Simulation summary

* Li9BiSb2(001) (space group Immm), 13.9 Å thick: TASK ionization potential (IP) 3.67 eV
* K2Ag2GeS4(001) (space group Fddd), 20.7 Å thick: DFT (PBEsol) ionization potential (IP) 4.89 eV
* In3GaSe3S, neutral S-on-In antisite (next to 1 Ga and 3 Se) in a sheet, 32-atom cell: HISS (remark: doubtful) ionization potential (IP) 6.60 eV
* Zn3S2Se(10-10) (space group P31m), 17.3 Å thick: MS-B86bl ionization potential (IP) 5.87 eV
* Ba2SbSnP(100) (space group P21/m), 14.7 Å thick: TM ionization potential (IP) 2.84 eV
* RbCrSe2(11-20) (space group P-3m1), 7.6 Å thick: r2SCAN meta-GGA ionization potential (IP) 3.45 eV
* La2ZnVO6 (space group R-3), (11-20) surface, 5.6 Å film: PBEsol+SOC ionization potential (IP) 3.26 eV
* KInSbH(11-20) (space group R3m), 9.1 Å thick: DFT-LDA ionization potential (IP) 4.11 eV
* CdSnO3 (space group R3c), (11-20) surface, 5.5 Å film: GAM ionization potential (IP) 5.94 eV
* CaPb2Br6, neutral Br vacancy (next to 1 Ca and 2 Pb) in a sheet, 27-atom cell: r2SCAN meta-GGA (remark: doubtful) ionization potential (IP) 5.11 eV
* HgTeSe2 (space group C2/m), 2D sheet, 1-layer-thick film: DFT-LDA ionization potential (IP) 5.60 eV
* Ca2MgSbBi(100) (space group Cmc21), 9.4 Å thick: optB88-vdW ionization potential (IP) 3.66 eV
* In2Ga4Te5Se (space group Cm), 2D sheet, number of layers: 2: r²SCAN+D3(BJ) (remark: doubtful) ionization potential (IP) 5.14 eV
* KAgF6(11-20) (space group R-3m), 11.5 Å thick: DFT (PBEsol) ionization potential (IP) 9.49 eV
* ordered In0.5Al0.5Se(010) (space group Cc), 8.7 Å thick: r2SCAN meta-GGA ionization potential (IP) 5.50 eV
* BaPd2Ge (space group P63/mmc), (11-20) surface, 4.4 Å film: HSE06 hybrid DFT ionization potential (IP) 3.30 eV
* delta-LiAlO2(110), 8.2 Å thick: DFT-LDA ionization potential (IP) 6.13 eV
* Cs2MnCl6(110) (space group Fm-3m), 14.3 Å thick: WC ionization potential (IP) 6.47 eV
* CdGePAs (space group Cc), (010) surface, 8.2 Å film: DFT (PBEsol) ionization potential (IP) 5.13 eV
* Li2TiN2(11-20) (space group P-3m1), 9.1 Å thick: GAM ionization potential (IP) 3.65 eV
* Pb3Sn2SSe4(100) (space group I4/mmm), 8.5 Å thick: DFT-LDA ionization potential (IP) 4.70 eV
* ordered HgS0.4Te0.6(100) (space group I-4m2), 4.4 Å thick: rMS-RPBEl (remark: doubtful: the cells may differ in a second way, such as a distortion that only some of them made, so their differences needn't come from the stated change) ionization potential (IP) 4.93 eV
* Sc2S3(100) (space group Fddd), 3.7 Å thick: r2SCAN meta-GGA ionization potential (IP) 6.22 eV
* PbCl2, (001)-oriented film, around 9 Å in thickness: DFT (PBEsol) ionization potential (IP) 6.75 eV